First-principles data

1. Mo self-diffusion along the Σ3 (111)[1-10] symmetric tilt grain boundary in bcc Mo: RPBE (remark: the same calculation in r2SCAN missed its lab check) migration activation energy of Mo monovacancies along [1$\bar{1}$0] 0.64 eV, migration activation energy of Mo monovacancies along [11$\bar{2}$] 0.64 eV, activation energy for Mo self-interstitial migration along [1$\bar{1}$0] 1.16 eV, activation energy for Mo self-interstitial migration along [11$\bar{2}$] 1.16 eV
2. Mo self-diffusion along the coincidence interface of Mo(110) with N-terminated wurtzite AlN(000-1), surface cell ratio 6:5, misorientation 19.5°, ε1 = 1.4% and ε2 = -0.6% in AlN: r2SCAN meta-GGA (remark: this method missed its lab check; an idealized interface) migration activation energy of Mo monovacancies along [$\bar{1}$11] 1.37 eV, migration activation energy of Mo monovacancies along [1$\bar{1}$2] 1.37 eV, activation energy for Mo self-interstitial migration along [$\bar{1}$11] 0.57 eV, activation energy for Mo self-interstitial migration along [1$\bar{1}$2] 1.03 eV
3. Mo self-diffusion along the coincidence interface of Mo(110) with Ti(0001), surface cell ratio 15:14, misorientation 0.4°, Ti strain ε1 = 1.4%, ε2 = -0.6%: DFT (PBEsol) (remark: the same calculation in r2SCAN missed its lab check; an idealized interface; metastable, as the host can rebuild around the defect) migration activation energy of Mo monovacancies along [$\bar{1}$11] 1.27 eV, migration activation energy of Mo monovacancies along [1$\bar{1}$2] 0.99 eV
4. Mo self-diffusion along the metastable form of the coincidence interface of Mo(110) with two sheets of graphene, matched at 16:22 surface cells, rotated by 6.2°, graphene strained by -0.1% and -2.6%: r²SCAN+rVV10 (remark: the same calculation in r2SCAN missed its lab check; an idealized interface; the clean interface may be only metastable) migration activation energy of Mo monovacancies along [$\bar{1}$11] 1.68 eV, migration activation energy of Mo monovacancies along [1$\bar{1}$2] 1.68 eV, activation energy for Mo self-interstitial migration along [$\bar{1}$11] 0.91 eV, activation energy for Mo self-interstitial migration along [1$\bar{1}$2] 0.91 eV